trigonal Sr6Ru3O14 [P3, no. 143] was studied in r²SCAN (remark: not the ground state; doubtful: two programs disagree under PBEsol), where its density of states N(E) averaged over approximately E_F ± 0.4 eV equals 0.237 states/eV per atom and its spin polarization near the Fermi level equals -95.33 %.

Pd substituting for Ag (next to 8 Ca) in Ca6IrAg5 [C2/m] (1 in 15) was studied in r²SCAN, where its density of states N(E) averaged over approximately E_F ± 0.4 eV equals 0.520 states/eV per atom.

Within HSEsol, hexagonal Pd6InSb [P-6m2, no. 187] is found to have a density of states N(E) averaged over approximately E_F ± 0.4 eV of 0.290 states/eV per atom.

Within DFT-LDA, ReFeP [Pnma] is found to have a density of states N(E) averaged over approximately E_F ± 0.4 eV of 0.564 states/eV per atom.

hexagonal Cr5Ge3C [P6_3/mcm, no. 193] was studied in r²SCAN, where its density of states N(E) averaged over approximately E_F ± 0.4 eV equals 0.589 states/eV per atom, its spin polarization near the Fermi level equals 20.88 % and its maximum atom-resolved spin moment equals 2.307 μ_B.

orthorhombic Ag4Au4Sn [Imm2, no. 44] was studied in HSE, where its density of states N(E) averaged over approximately E_F ± 0.4 eV equals 0.232 states/eV per atom and its Au8Sn–Ag8Sn mixing energy (I4/mmm endmembers as reference) equals -45.23 meV per atom.

D022 TaAl3 [I4/mmm] was studied in rev-vdW-DF2, where its density of states N(E) averaged over approximately E_F ± 0.4 eV equals 0.188 states/eV per atom.

Within DFT-LDA, tetragonal Sr2Ag3GaAl4 [P-4m2, no. 115] is found to have a density of states N(E) averaged over approximately E_F ± 0.4 eV of 0.467 states/eV per atom.

A neutral vacant nickel site (site 2 of 2) in hexagonal TaNi6Ga [P-6m2, no. 187] (24-atom cell) was studied in GGA-PBEsol, where its density of states N(E) averaged over approximately E_F ± 0.4 eV equals 0.624 states/eV per atom.

Within GGA-PBEsol, boron replacing carbon (next to 3 Hf and 3 Nb) in rhombohedral HfTaNb2C4 [R3m, no. 160] (1 in 16) is found to have a density of states N(E) averaged over approximately E_F ± 0.4 eV of 0.315 states/eV per atom.

Within HSE, sulfur replacing tellurium in monoclinic AgAuTe [C2/m, no. 12] (12.5% S) is found to have a density of states N(E) averaged over approximately E_F ± 0.4 eV of 0.137 states/eV per atom.

Bismuth replacing tin in monoclinic TiSnNbS6 [Cm, no. 8] (16.7% Bi) was studied in rVV10, where its density of states N(E) averaged over approximately E_F ± 0.4 eV equals 0.333 states/eV per atom.

Within HISS, niobium replacing vanadium in cubic VMo3 [Fm-3m, no. 225] (1 in 8) is found to have a density of states N(E) averaged over approximately E_F ± 0.4 eV of 0.388 states/eV per atom.

cubic V6FeIr [Pm-3, no. 200] was studied in DFT-LDA, where its density of states N(E) averaged over approximately E_F ± 0.4 eV equals 0.821 states/eV per atom.

Within DFT-LDA, tetragonal Ag6SnSb [P4/mmm, no. 123] is found to have a density of states N(E) averaged over approximately E_F ± 0.4 eV of 0.276 states/eV per atom.

Within r²SCAN, lead replacing aluminum (3-fold site) in rhombohedral Hf2Al2Si2C5 [R3m, no. 160] (1 in 8) is found to have a density of states N(E) averaged over approximately E_F ± 0.4 eV of 0.205 states/eV per atom.